Computed values

At the GGA-PBEsol level, a thin film exposing the (110) face of TiW2Mn (≈9-Å-thick layer) shows a density of states within about 0.2 eV of the Fermi level of 0.938 states/eV per atom, a spin polarisation near the Fermi level of -11.35 % and a largest spin moment on one atom of 2.014 μB.